Mo2VSe6 in Cm, 2D sheet, 1L by r2SCAN+rVV10 (remark: doubtful: it includes the strain energy of another functional's geometry) -> ΔH_f -0.68 eV atom⁻¹
Hf3S4Te2 in P3m1, point defect Nb_Hf (site 2 of 3), 1 out of 12 by HSE06+D3(BJ) -> energy of substitution 2.86 eV
NiSe2 in P-3m1, sheet, 2 layers by TASK -> workfunction 4.98 eV
D019 WIr3 in P63/mmc by HSEsol -> theoretical band gap E_g 0.00 eV
Sr2Ca6Ir in Fm-3m, point defect Zr_Ca, 1 out of 24 by BEEF-vdW -> DOS within ~0.4 eV of E_F 0.975 states/eV per atom
Rh3CuAl4 in Pmmm, point defect Ni_Cu, 1 out of 4 by DFT-PBEsol -> energy of substitution -0.72 eV
Mg3Au2In in P4/mmm, (101) slab, t_film = 6.3 Å by PET-MAD-S 1.6 (machine-learned potential) -> surface energy per unit area 0.94 J/m²
Ti2SnPtS8 in P3m1, point defect Sn_S⁰ (site 5 of 8), calculated in a cell of 36 atoms by DFT-HSE06 (remark: doubtful) -> cell spin magnetic moment 0.500 μ_B, largest atomic spin magnetic moment 0.152 μ_B
Mg4Zn4S5Se3 in P3m1, point defect V_Zn⁰ (site 1 of 4), calculated in a cell of 48 atoms by DFT-PBEsol (remark: doubtful) -> cell spin magnetic moment 0.221 μ_B, largest atomic spin magnetic moment 0.118 μ_B
PbSnSSe in P21/m by DFT-r2SCAN -> ΔH_f -0.54 eV atom⁻¹
Cd2Zn6SeSTe6 in Cm by Stillinger-Weber (force field) -> bulk modulus B 54 GPa
layered hexagonal MgMoN2, point defect Er_Mo, 1 out of 8 by DFT-PBEsol (remark: doubtful) -> energy of substitution 2.70 eV
Ta5Ti2C7 in R-3m, point defect Zr_Ti, x_Zr = 16.7% by DFT-r2SCAN -> DOS within ~0.4 eV of E_F 0.281 states/eV per atom
BaTaSe3 in P63/mmc, Sr substituting for Ba, 1 in 6 by DFT-PBEsol -> DOS within ~0.4 eV of E_F 0.369 states/eV per atom
MAX-phase Mo2GaC, point defect Bi_Mo, 1 out of 16 by DFT-r2SCAN -> DOS within ~0.4 eV of E_F 0.572 states/eV per atom
sodium hexafluorostannate in P-31m, point defect Hg_Na, 1 out of 6 by DFT-HSE06 -> theoretical widest gap in the density of states around E_F 3.624 eV, theoretical occupied-unoccupied gap 0.813 eV, cell spin magnetic moment 1 μ_B, largest atomic spin magnetic moment 0.507 μ_B
Hg3As2Cl2 in P-1, Se substituting for Cl, 1 in 10 by rVV10 (remark: doubtful) -> energy of substitution 1.31 eV
Ba5Ta4O15 in P-3m1, point defect Zr_Ta (3-fold site), 1 out of 4 by DFT-r2SCAN -> cell spin magnetic moment 1 μ_B, largest atomic spin magnetic moment 0.305 μ_B
Sc3RuCoGa4 in P3, point defect Co_i⁰, 27-atom supercell, referenced to the pure elements by DFT-HSE06 (remark: doubtful: it includes the strain energy of another functional's geometry) -> defect formation enthalpy ΔH_f 2.30 eV
L10 NbIr, point defect Ba_Nb, 1 out of 16 by DFT-r2SCAN -> DOS within ~0.4 eV of E_F 0.761 states/eV per atom
stannite copper cadmium germanium selenide in I-42m, point defect Sn_Cd, 1 out of 4 by DFT (LDA) -> theoretical occupied-unoccupied gap 0.000 eV
Sn2TiO4 in P42/mbc, point defect Ir_Sn, 1 out of 8 by DFT-PBEsol -> energy of substitution 4.37 eV
AsP3 in Cm, point defect Sb_As, 1 out of 12 by r2SCAN+D3(BJ) -> energy of substitution 0.32 eV
GdY3Cu2O8 in Amm2 by DFT-HSE06 (remark: doubtful) -> largest atomic spin magnetic moment 6.840 μ_B
Ag8Sn in I4/mmm, (001) slab, t_film = 4.1 Å by r2SCAN+SOC (remark: doubtful) -> workfunction 4.22 eV
Hf5Te6Se2 in C2/m by DFT-r2SCAN -> average bond length from Te to its 3 closest atoms 2.896 Å, average bond length from Se to its 3 closest atoms 2.640 Å
TiVGe in I4/mmm, (001) slab, t_film = 13.8 Å by r2SCAN+D3(BJ) -> DOS within ~0.2 eV of E_F 0.714 states/eV per atom
Zr2Ir in I4/mcm, point defect V_Ir⁰, calculated in a cell of 24 atoms by DFT-r2SCAN -> average outward displacement of the defect's nearest neighbors -0.014 Å, maximum host-atom displacement Δr_max 0.060 Å
Pt3S3TeSe2 in Cm by rVV10 -> ΔH_f -0.38 eV atom⁻¹
Mn2ZnGa in Fm-3m, (110) slab, t_film = 4.1 Å by DFT-PBEsol (remark: doubtful: this method may have relaxed the cell to another structure than the given one) -> workfunction 4.66 eV
Mg3Ga2Al in Ibam, (010) slab, t_film = 7.1 Å by DFT (LDA) -> workfunction 3.46 eV
MgYZn in P-62m by vdW-DF3-opt2 -> DOS within ~0.2 eV of E_F 0.811 states/eV per atom